DFT results

We ran rSCAN on BaSSe2 (space group P-42_1m, No. 113) (uniaxial strain ∥ [100]: -3%) and found that its strain energy is 2.592 meV/atom and its uniaxial stress (+ tensile, − compressive) is -0.995 GPa.

We ran DFT (PBEsol) on ZnPb3S3Se (space group R3m) and found that its lowest zone-center optical phonon frequency (negative if imaginary) is 32.38 cm⁻¹.

When D019 Fe3Sn (space group P6_3/mmc, No. 194) ((0001) biaxial strain, ε = -2.4%) is calculated with DFT (PBEsol), the N(E) within ~0.2 eV of EF is 0.590 states/eV per atom, the spin polarization near EF is -24.87 %, the maximum site-projected spin moment is 2.201 μ_B, the strain energy is 13.26 meV/atom and the ⟨σ∥⟩ (tension positive) is -7.546 GPa. In experiments on unstrained Fe3Sn (D0_19, P63/mmc), the ordered moment is 2.27 μB (for Fe, 77 K).

When GaO3Y (space group R-3c, No. 167) is calculated with MACE-MPA-0+D3(BJ) (machine-learned potential) (remark: without LO-TO splitting), the maximum zone-center phonon frequency (no LO-TO splitting) is 708 cm⁻¹.